DFT results

Within r²SCAN molecular dynamics, one impact of a neutral 25 eV Kr atom on pristine monoclinic HfO2(-111) (along the normal, aimed 0.1 Å from the highest Hf atom, closest distance of the line 1.69 Å to O at the top and 0.10 Å to Hf 0.9 Å below the top, with the slab at 0 K) (remark: not checked against measurements; one trajectory, not a mean) is found to have a number of broken bonds remaining in the slab of 0.00. One impact of a neutral 5 eV O atom on pristine TiN(100) (incident along the normal, aimed at a point 0.1 Å from the highest Ti atom, on a line that passes 0.10 Å from Ti 0.2 Å below the top and 0.10 Å from N 2.2 Å below the top, slab at 0 K) was studied in r²SCAN molecular dynamics (remark: not checked against measurements; one trajectory, not a mean), where its number of broken bonds remaining in the slab equals 0.00. One impact of a neutral 25 eV Kr atom on p(2×2)-reconstructed clean Si(100) with buckled dimers (normal incidence, impact line 1.79 Å from a top Si atom and 0.84 Å from another Si atom 1.4 Å below the top, slab at 0 K) was studied in r²SCAN molecular dynamics (remark: not checked against measurements; not converged with the k-mesh; one trajectory, not a mean), where its number of ruptured slab bonds left unhealed between the remaining atoms after relaxation equals 5 and its bond formation count in the slab between the remaining atoms, after relaxing equals 9.